First-principles data

compound; symmetry; system; theory; remark; density of states within about 0.4 eV of the Fermi energy [states/eV per atom]
CoNi4Si10; Immm, no. 71; -; r2SCAN+rVV10; -; 0.182
Nb2O6PbSr; Cmmm, no. 65; -; r²SCAN; -; 0.301
Ba2Cu3LuO6; P4/mmm, no. 123; -; GGA-PBEsol; doubtful; 0.354
C5Hf2Ti2W; R3m, no. 160; B_C (site 1 of 5), 6.67% B-doped; GGA-PBEsol; -; 0.250